crystal, symmetry, case, method, remark, result
CO2* scission to CO* + O* on Si-terminated Mo3Si (110) precovered by 17.0 O nm⁻², -, 1.35 nm² cell, r²SCAN+rVV10//rev-vdW-DF2, "the same calculation in rev-vdW-DF2 missed its lab check on clean surfaces' barriers; the surface itself rearranges; the layer rearranges into a lower form than its reference; an adsorbed state may be short-lived; the layer has a lower arrangement that the search missed; counts from the reactant's rearranged layer; the top may be too high, as its layer is in a higher form than the reactant's; the search may have missed a lower arrangement of the layer; may include a further rebuilding of the surface", transition-state energy relative to the adsorbed reactant 1.77 eV
"aniline adsorbed on zinc-blende ZnS(110), with one H2S for each top Zn, a third of them split into SH and H", -, "coverage 0.82 per nm², reacted: its N on 1 Zn, H2S came loose from the slab, and in the surface 1 S-Zn bond opened", rev-vdW-DF2//r²SCAN+rVV10, not checked against measurements; other products may be lower, reactive adsorption energy relative to the gas-phase molecule (negative = exothermic) -0.73 eV
polar o-Hf0.75Zr0.25O2 with 12.5% of the cations replaced by Gd and 3.12% of the O sites left vacant as compensation, -, "stress-free, one quasi-random Hf21Zr7Gd4O62 cell, single domain, axis 1 the long one and 3 along the polarization as counted from fluorite", r²SCAN+rVV10, not checked against measurements, elastic tensor component C44 78 GPa; elastic tensor component C55 63 GPa; elastic tensor component C66 102 GPa
surface reaction CH3N(CH2)NH_ads → CH3N(CH)NH_ads + H_ads on single-crystal Pt(111), -, -, rev-vdW-DF2, this method missed its lab check, transition-state energy relative to the adsorbed reactant 0.63 eV
monoclinic HfO2, -, "pair made of a missing O atom and C substituting for O, on the O site with 4 Hf neighbours at a mean 2.20 Å and the O site with 3 Hf neighbours at a mean 2.08 Å, net spin 1 μB at charge -1 and 0 μB at charge -2, in a metastable form at charge -2", HISS, the host also self-traps holes; such values missed their lab check, PL band width W(0 K) for hole capture by the -2 state 0.49 eV
cleavage of CH3C(CH)N* into CH2C(CH)N* and H* on the Al/Cu-terminated (101) surface of θ-phase CuAl2, -, -, harmonic transition-state theory on r²SCAN+rVV10//rev-vdW-DF2, the same calculation in rev-vdW-DF2 missed its lab check on barriers; the surface itself rearranges, log10 of the forward rate constant in s⁻¹ at 200 °C -0.1; log10 of the forward rate constant in s⁻¹ at 300 °C 2.1; log10 of the forward rate constant in s⁻¹ at 400 °C 3.6; base-10 logarithm of the per-site reverse rate constant in s⁻¹ at 300 °C and unit coverages 3.3
atomic N adsorbed on β-Si3N4(0001) with 6.0 Cl and 6.0 NH per nm², -, coverage 0.67 per nm², rev-vdW-DF2//r²SCAN+rVV10, "not checked against measurements; at best metastable, as a reacted form is lower in r2SCAN+rVV10; a bond of the surface opens", E_ads (negative for stable adsorption) -1.44 eV; binding energy relative to ½ N2 (negative = more stable than ½ N2) 3.71 eV
HfN, Fm-3m, "Sc migration by the vacancy mechanism, on Hf's site, paired with a vacancy of Hf", RPBE on r²SCAN geometries, not checked against measurements, binding energy of the solute–vacancy pair (positive values mean binding) 0.00 eV
polar o-HfO2 with 12.5% of the cations replaced by Ho and 3.12% of the O sites left vacant as compensation, -, "stress-free, one quasi-random Hf28Ho4O62 cell, lowest unconstrained path found for polarization reversal in 32 formula units", r²SCAN+rVV10, 4f levels left out, volume per cation site at the transition state 33.81 Å3; theoretical VBM–CBM gap (at the transition state) 4.50 eV
first transition state in the aqueous cleavage of the Si-O bond of SiH2(SiH3)-OH (a cluster model of silicon) by water, -, "3 further explicit waters, in pure water, associative path; at this point: Si-O forms and 2 H transfers", ωB97M-V/SMD//B3LYP-D4, -, "Si(central)–O(leaving) Wiberg index 0.62; IAO partial charge of the central Si 0.94 e; leaving O atom charge (IAO) -0.88 e; WBI(Si–O, forming) 0.44"
wurtzite AlN with Zr on 6.25% of the cation sites and compensating vacancies on 2.08% of the cation sites, -, "(0001) film at -3% biaxial strain, one quasi-random Al44Zr3N48 cell, lowest unconstrained path found for polarization reversal in 48 formula units", LDA, not checked against measurements, "transition-state energy for polarization switching, relative to the initial polar state 75.4 meV per formula unit"
α-quartz SiO2, P3221, "Ge on Si's site next to interstitial H, in its lowest form at each charge", HSE, not checked against measurements, "relaxation volume in charge state -1 with the Fermi level at the valence band maximum 37.4 Å3; charge-state -1 relaxation volume, Fermi level pinned to the conduction band edge 20.6 Å3; slope of defect formation energy vs. (001) biaxial tensile strain, charge state -1, Fermi level at VBM -162 meV/%; strain derivative of the defect formation energy for uniaxial stress along [100] (tensile strain positive), charge state -1, E_F at the VBM, minimum over defect orientations -99 meV/%; formation energy change per unit tensile strain under [100] uniaxial stress, highest value over orientations, q = -1, E_F at the valence band maximum -39 meV/%"
"initially bare α-Al2O3(1-102), after adsorbing 1.6 HF per nm²", -, 1.22 nm² cell, RPBE//r²SCAN+rVV10, -, "E_vac(modified) − E_vac(unmodified), each relative to the potential deep in the slab 0.57 eV"
amorphous SrTiO3, -, "reaction Sr-O + HF → Sr-F + H-O of one molecule with one Sr-O bond, at one 2.59 Å bond picked as typical, with the attacked Sr bonded to 7 O, and the leaving O to 1 Ti and 3 Sr at angles of 106°, 110° and 118° to the bond", PBE0-D3(BJ) on r²SCAN+rVV10 geometries, a learned potential made the glass, theoretical zone-centre energy gap of the cell prior to the molecule's arrival 5.50 eV
a-InGaZnO (In:Ga:Zn = 1:4:1), -, "O atom (bonded to 1 In, 1 Ga and 1 Zn; 2.84 Å from the defect) at an O vacancy holding one H (charge +1; as H on metal; the missing O was bonded to 3 Ga and 1 Zn; nearest metals Ga at 1.8 Å, Ga at 2.0 Å, Ga at 2.4 Å, Zn at 2.6 Å and Ga at 3.6 Å)", LAK on r²SCAN geometries, such values missed their lab check; a learned potential made the glass, C_Q (e²qQ/h) of ¹⁷O 4.82 MHz
a-InGaZnO (In:Ga:Zn = 5:1:3), -, "Zn atom (bonded to 4 O and 1 H; to 4 O without the defect; 1.77 Å from the defect) at an O vacancy holding one H (charge -1; as H on metal; the missing O was bonded to 2 In and 2 Zn; nearest metals Zn at 1.7 Å, Zn at 2.0 Å, In at 2.3 Å, In at 2.4 Å and Ga at 3.5 Å)", LAK on r²SCAN geometries, "such values missed their lab check; a learned potential made the glass; it may ionize in a larger cell; metals trap two of the electrons, and in HSE06 such forms are almost never as stable as charge +1", ⁶⁷Zn NQCC (C_Q) 21.8 MHz